{"formula": "F diffusion along the coincident-site Rh(111)/Si₃N₄(0001) heterointerface (β-Si₃N₄)", "case": "lattices matched 25:3 by surface cells, in-plane rotation 30°, Si₃N₄ lattice strained to fit by 2% and 2%", "xc": "r²SCAN", "remark": "this method missed its lab check; an idealized interface; metastable, as the host can rebuild around the defect", "migration activation energy E_m of the F interstitial along [1̄01] [eV]": 1.76, "migration activation energy E_m of the F interstitial along [12̄1] [eV]": 1.76}
{"formula": "F diffusion along the coincidence interface of Ru(0001) with Si-terminated 3C-SiC(111)", "case": "lattices matched 4:3 by surface cells, in-plane rotation 30°, SiC lattice strained to fit by 1.4% and 1.4%", "xc": "r²SCAN", "remark": "this method missed its lab check; an idealized interface", "migration activation energy E_m of the F interstitial along [21̄1̄0] [eV]": 0.98, "migration activation energy E_m of the F interstitial along [011̄0] [eV]": 0.98}